Simulation summary

Task: estimate the r2SCAN+rVV10 result for the reaction O-[C6H12BO2]* + MoO2Cl2 → O-MoOCl2(O[C6H12BO2])* at a full inhibitor layer of pinacolborane (bound by HBpin + H* → BC6H12O2* + H2; 2.8 per nm²), less one molecule per cell, on amorphous SiO2 with 4.1 OH per nm² (1.45 nm² cell) (remark: not checked against measurements; one patch of a glass that a learned potential made; the slab has a lower form).
Answer: transition-state energy (relative to the separated reactants) 0.88 eV, activation barrier (from the adsorbed state) 1.51 eV and reaction energy (from the separated reactants to the adsorbed products) -0.17 eV